Calculated properties

* theta-Al2O3, hydrogen interstitial (H_i), net spin 0 μB at charge +1 and 1 μB at charge 0: HISS (remark: one charge is never the lowest (negative U); such values missed their lab check) vertical photoionization energy for electron emission from charge state 0 6.27 eV, photon energy of vertical emission on hole capture at charge 0, if radiative 1.56 eV
* monoclinic ZrO2 (P21/c), Tc on Zr's site, net spin 1 μB at charge -2 and 2 μB at charge -3: HSE06 hybrid DFT (remark: the spin is unsure; a lower electronic state was found; one charge is never the lowest (negative U); such energies were too low in their lab check) vertical photoionization energy for electron emission from charge state -3 2.08 eV